DFT results

Compound, Symmetry, System, Functional, Remark, Result
monoclinic InAl3N3P, Pm, "point defect Sb_P, 1 in 4", HSEsol, -, theoretical widest gap near the Fermi level 0.789 eV
monoclinic K2SrZn2Se3S, Cm, -, SevenNet-0+D3(BJ) (machine-learned potential), -, elastic Debye temperature 193.0 K
BaPtAuBiSb, P21/m, "(010) surface, 4.8 Å film", hybrid DFT (HSE06), -, theoretical band gap 0.0 eV
orthorhombic Pb3Sn2S5, Immm, "neutral point defect H_i, 30-atom cell, from the pure elements", hybrid DFT (HSE06), doubtful: it includes the strain energy of another functional's geometry, formation energy 1.4 eV